Computed values

At the r²SCAN level, the tetragonal LaAg8Al4 (101) surface [No. 139] shows a surface energy of 1.10 J/m2. According to r²SCAN, the orthorhombic Ho2Ni2Al (112) surface [No. 71] (no spin) has a surface energy of 1.38 J/m2. At the r²SCAN level, the tetragonal CuInSiTe4 (101) surface [No. 82] (remark: may be polar) shows a surface energy of 0.38 J/m2. According to r2SCAN+rVV10, the (103) surface of In3SbTe2 [Immm] has a surface energy of 0.42 J/m2. According to r²SCAN, the (010) surface of BaMg2O3 [Immm] has a surface energy of 1.02 J/m2. At the r²SCAN level, the cubic Zr3Al2O (520) surface [No. 213] shows a surface energy of 1.93 J/m2. At the r²SCAN level, the (210) surface of NiIrSi [F-43m] (no spin) shows a surface energy of 2.21 J/m2. At the r²SCAN level, the (100) surface of BaSrDySbO6 [F-43m] shows a surface energy of 1.17 J/m2. According to r²SCAN, the hexagonal TbCdSn (11-28) surface [No. 194] has a surface energy of 0.99 J/m2. According to r2SCAN+rVV10, the tetragonal Ba3Sn2 (100) surface [No. 96] has a surface energy of 0.71 J/m2. According to r²SCAN, the monoclinic Ag2HgSiTe2Se2 (10-1) surface [No. 5] has a surface energy of 0.22 J/m2. According to r2SCAN+rVV10, the (13-3) surface of In5As3Se3 [Cm] has a surface energy of 0.69 J/m2. At the r²SCAN level, the monoclinic Cu2In2SeS3 (001) surface [No. 5] shows a surface energy of 0.50 J/m2. According to r²SCAN, the tetragonal Mn3Al4 (001) surface [No. 139] has a surface energy of 1.31 J/m2. At the r²SCAN level, the chalcopyrite-type ZnSnSb2 (111) surface shows a surface energy of 0.58 J/m2. According to r²SCAN, the (110) surface of Rh8Ir [I4/mmm] has a surface energy of 2.61 J/m2. At the r²SCAN level, the trigonal Fe3Co4Ge2 (10-10) surface [No. 164] shows a surface energy of 2.15 J/m2. At the r2SCAN+rVV10 level, the monoclinic Mg2Sn2As3P (11-1) surface [No. 5] shows a surface energy of 0.80 J/m2. According to r2SCAN+rVV10, the (110) surface of Hg2GeSiAs4 [I-4] has a surface energy of 0.79 J/m2. According to r2SCAN+rVV10, the hexagonal Zr5Sn3Si (10-10) surface [No. 193] has a surface energy of 1.70 J/m2. According to r²SCAN, the hexagonal ScPtAl (10-13) surface [No. 194] has a surface energy of 1.51 J/m2. According to r2SCAN+rVV10, the double perovskite Sr2ScSbO6 (11-1) surface [No. 14] has a surface energy of 1.51 J/m2. According to r²SCAN, the orthorhombic V2NiGa (001) surface [No. 71] has a surface energy of 2.50 J/m2. According to r2SCAN+rVV10, the (001) surface of NaPH2 [C2/c] has a surface energy of 0.24 J/m2. At the r²SCAN level, the (101) surface of Sc5Tc [C2/m] shows a surface energy of 1.16 J/m2. According to r²SCAN, the orthorhombic Sc2SbO (001) surface [No. 59] has a surface energy of 0.68 J/m2. According to r2SCAN+rVV10, the orthorhombic K2TiTeS2 (110) surface [No. 63] has a surface energy of 0.35 J/m2. At the r2SCAN+rVV10 level, the tetragonal La2O2Te (105) surface [No. 139] shows a surface energy of 0.93 J/m2. According to r²SCAN, the rhombohedral HfZrTaW3 (11-23) surface [No. 160] has a surface energy of 2.93 J/m2. At the r²SCAN level, the monoclinic CoGa (001) surface [No. 4] shows a surface energy of 1.64 J/m2. According to r²SCAN, the trigonal MgAl2Si2 (0001) surface [No. 164] has a surface energy of 0.69 J/m2. According to r²SCAN, the monoclinic Cd2Zn2Te3Se (210) surface [No. 5] has a surface energy of 0.30 J/m2.